ZrSnSiO6 in C2/m, No. 12 was studied in r2SCAN+rVV10, where its calculated least direct gap equals 1.96 eV.
Within r2SCAN+U, Ca2NiMoO6 in P-1, No. 2 is found to have a volume of 12.8 Å³/atom.
Within r2SCAN, SrMo2O4 in P21/m, No. 11 (remark: the magnetic order is undecided) is found to have a largest atomic moment of 0.23 μB, a magnetisation of 0.03 T, a size of the spin polarisation at Fermi level of 13 % and a lead of parallel spins over the best other order of -0.1 meV per magnetic atom.
Within r2SCAN+rVV10, ZnSnN2 in P3m1, No. 156 is found to have a shear modulus of 77 GPa and a Young's modulus of 203 GPa.
Within HSE06, Ni7Mn8O24 in P-3, No. 147 is found to have a calculated band gap of 0.00 eV.
Ruddlesden-Popper Sr2ZrO4 was studied in HSE06, where its calculated least direct gap equals 4.95 eV.
Within r2SCAN+U, Cu3NiO6 in C2/m is found to have a volume of 10.4 Å³/atom.
Within r2SCAN+rVV10, Y2Zn2Se5 in Cm, No. 8 is found to have a density of 5.03 g/cm³ and a cohesive energy of 4.40 eV/atom.